transition-state theory on optB88-vdW//r2SCAN+rVV10 run on bare Ru(0001), reaction Ru(tmm)(CO)3 → C7H5O3Ru* + H* (by C-H scission; Ru(tmm)(CO)3 = tricarbonyl(trimethylenemethane)ruthenium) at a full inhibitor layer of FC6H4NH2 (bound by FC6H4NH2 → C6H5NF* + ½ H2; 2.5 per nm²), less one molecule per cell,, 1.57 nm² cell, gas at 10 Pa (remark: not checked against measurements; from a constrained structure, not a true saddle; the rate leaves out the wait in a deeper state, so may be far too fast; the top may be a constrained point on the way into the layer; with estimated vibrations) finished: base-10 logarithm of the per-site net rate in s⁻¹ at 150 °C, assuming no competing reactions = -2.0, base-10 logarithm of the per-site net rate in s⁻¹ at 250 °C, assuming no competing reactions = -2.0, base-10 logarithm of the per-site net rate in s⁻¹ at 350 °C, assuming no competing reactions = -1.9
transition-state theory on HSE06-D3(BJ)//r2SCAN+rVV10 run on a-HfO2 surface covered with fluorine at 6.7 atoms/nm², reaction F* + MoO2Cl2 → MoO2FCl2* (bound by one of its O in the place of that F), cell footprint 1.19 nm², gas pressure set to 10 Pa (remark: r2SCAN+rVV10 missed its lab check on sticking probabilities; a lower path may exist; includes a rearrangement of the surface; one patch of a glass that a learned potential made; the slab has a lower form; with estimated vibrations) finished: lg(k/s⁻¹) for the reaction starting from the adsorbed state, 250 °C = -2.0
transition-state theory on r2SCAN+rVV10 run on H/Si(110) (1 H on each first-layer Si), reaction Si-H* + HfCl4 → Si-HfCl3* + HCl, cell footprint 1.25 nm², gas pressure set to 10 Pa (remark: this method missed its lab check on sticking probabilities; with estimated vibrations) finished: base-10 logarithm of the per-site net rate in s⁻¹ at 150 °C, assuming no competing reactions = -21.9, base-10 logarithm of the per-site net rate in s⁻¹ at 250 °C, assuming no competing reactions = -17.8, base-10 logarithm of the per-site net rate in s⁻¹ at 350 °C, assuming no competing reactions = -15.0, base-10 logarithm of the per-site net rate in s⁻¹ at 450 °C, assuming no competing reactions = -12.9
transition-state theory on ωB97M-V//r2SCAN+rVV10 run on amorphous Al2O3 with 7.2 OH per nm², reaction Si2H6 → SiH2(SiH3)* + H* (with one of the surface's OH pulled off it and onto the Si, so that the unit has no bond to the surface), 1.11 nm² cell, gas at 10 Pa (remark: r2SCAN+rVV10 missed its lab check on sticking probabilities; a lower path may exist; includes a surface proton's move; one patch of a glass that a learned potential made; the saddle may be that of another motion; the slab has a lower form; with estimated vibrations) finished: lg(k/s⁻¹) for the reaction starting from the adsorbed state, 250 °C = -2.6
transition-state theory on optB88-vdW//r2SCAN+rVV10 run on disordered RuO2 layer on Ru(0001), with 3.8 OH per nm² (a model of ruthenium's native oxide), carrying the product of O-H* + Mo(NMe2)4 → O-Mo(NMe2)3* + HNMe2, H2 adsorbed, 1.57 nm² cell (remark: not checked against measurements; its electronic state is in doubt; one patch of a glass that a learned potential made; the precursor's own reaction is doubtful) finished: Arrhenius desorption activation energy of the intact molecule at 250 °C = 0.14 eV, log10 k_des (k_des in s⁻¹) for desorption of the intact molecule at 150 °C = 10.8, log10 k_des (k_des in s⁻¹) for desorption of the intact molecule at 250 °C = 11.1, log10 k_des (k_des in s⁻¹) for desorption of the intact molecule at 350 °C = 11.4, log10 k_des (k_des in s⁻¹) for desorption of the intact molecule at 450 °C = 11.5
transition-state theory on rev-vdW-DF2//r2SCAN+rVV10 run on clean W(110) surface, reaction C7H18NO2Si* → C3H8N* + C4H10O2Si* at a full inhibitor layer of (3-aminopropyl)triethoxysilane (bound by APTES → SiC7H18NO2* + C2H5O*; 1.3 per nm²), surface cell area 1.48 nm² (remark: r2SCAN+rVV10 missed its lab check on layers' densities and losses; the products may lie far above their lowest places; with estimated vibrations) finished: log10 of the reverse rate constant in s⁻¹ at 250 °C = 6.9
transition-state theory on optB88-vdW//r2SCAN+rVV10 run on Cu(100) + ½ ML Cl (4-fold hollow, c(2×2)), reaction Mo(CO)6 → Mo(CO)5* + CO* (and then CO leaves to the gas), cell footprint 1.01 nm², gas pressure set to 10 Pa (remark: r2SCAN+rVV10 missed its lab check on sticking probabilities) finished: Arrhenius activation energy referenced to the adsorbed state at 250 °C = 1.37 eV, lg(k/s⁻¹) for the reaction starting from the adsorbed state, 250 °C = 0.1, log10 of the reverse rate constant in s⁻¹ at 250 °C = 6.0, log10 of the fraction of impinging molecules that react at 250 °C = -12.8
transition-state theory on r2SCAN+rVV10 run on amorphous SiO2 with 4.1 OH per 100 Å² of surface, reaction O-[C10H23Si]* + Ru(EtCp)2 → O-Ru(EtCp)* + [C10H23Si]EtCp (Ru(EtCp)2 = bis(ethylcyclopentadienyl)ruthenium) at a full inhibitor layer of (dimethylamino)dimethyl(octyl)silane (bound by SiMe2(nOct)(NMe2) + H* → SiC10H23* + C2H7N; 2.8 per nm²), less one molecule per cell,, cell footprint 1.45 nm², gas pressure set to 10 Pa (remark: not checked against measurements; from a constrained structure, not a true saddle; one patch of a glass that a learned potential made; the reference layer relaxed to a lower form; the slab has a lower form; with estimated vibrations) finished: log10 of the prefactor of the reaction from the adsorbed state in s⁻¹ at 250 °C = 11.1, lg(k/s⁻¹) for the reaction starting from the adsorbed state, 250 °C = -42.5